First-principles data

According to DFT-PBEsol, orthorhombic MgPt4Ni2Pd2 (Imm2) has a mean Ni–neighbor distance (12 nearest neighbors) of 2.691 Å.
According to DFT-r2SCAN, a (10-10) film of Rh2In2Sn (about 8 Å thick (on the ordered crystal's own axes), with Al for the outermost In) has a work function of 4.56 eV.
At the EAM (force field) level, Ni6Co4CuAl (Imm2) shows a bulk modulus B of 155 GPa.
At the HSE06+D3 level, a two-dimensional crystal of monoclinic ordered Hf0.5Zr0.5S2 (C2/c) (1 layer thick) shows a calculated band-gap energy of 2.03 eV.
At the DFT-r2SCAN level, substitutional chlorine on the oxygen site (Cl_O) (site 4 of 4) in monoclinic Ba2ZnSi2O7 (C2/c) (site fraction 1/14) shows a calculated largest E_g near the Fermi energy of 3.084 eV and a calculated electronic gap between occupied and empty levels of 0.523 eV.
According to DFT-HSE06, the (101) face of tetragonal La2Ta2O5Se2 (I4/mmm) (4.0 Å thin film) has a work function of 2.79 eV.
According to DFT-r2SCAN, the (0001) face of trigonal RhCu2 (P-3m1) (12.5 Å thin film) has a work function of 5.00 eV.
According to DFT-PBEsol, Al substituting for Ga in Ti4GaN2 (Cmcm) (1 in 6) has an energy of substitution of 0.65 eV.
At the r²SCAN+rVV10 level, the (110) face of orthorhombic Ti2Ni3Si4 (Cmce) (7.0 Å thin film) shows a γ_surf of 2.20 J m-2.
At the r²SCAN+D3(BJ) level, a neutral sulfur vacancy (V_S) (site 6 of 10) in trigonal Hf2ZrNb2S10 (P3m1) (simulation box of 45 atoms) shows an average outward relaxation of the first-neighbor shell around the defect of 0.242 Å and a largest host-atom relaxation distance of 0.264 Å.
According to DFT-HSE06, a neutral Cd vacancy (site 4 of 4) in MgCd2ZnO4 (Cm) (32-atom cell) (remark: doubtful) has a calculated largest E_g near the Fermi energy of 0.681 eV.
According to DFT-HSE06, orthorhombic HfTa2SiGe (Pmc21) has a near-Fermi-level density of states (DOS, window half-width ≈ 0.4 eV) of 0.226 states/eV per atom and an energy relative to the composition-weighted average of HfTa2Si2 and HfTa2Ge2 in their P4/mbm forms of 1.370 meV atom⁻¹.
At the DFT-HSE06 level, a neutral Ge vacancy in Fe6BGe2 (P-62m) (27-atom cell, from the pure elements) (remark: doubtful: it includes the strain energy of another functional's geometry) shows an E_f of 0.23 eV.
According to DFT-HSE06, substitutional arsenic on the titanium site (As_Ti) (site 2 of 2) in D024 TiPd3 (P63/mmc) (with 25% arsenic) has a near-Fermi-level density of states (DOS, window half-width ≈ 0.4 eV) of 0.342 states/eV per atom.
At the DFT-r2SCAN level, Sr2Y2Au2SeS5 (Pm) shows a V/N of 24.2 Å3/atom.
According to r²SCAN+rVV10, rhombohedral ordered W0.125Mo0.875 (R-3m) has a near-Fermi-level density of states (DOS, window half-width ≈ 0.4 eV) of 0.603 states/eV per atom.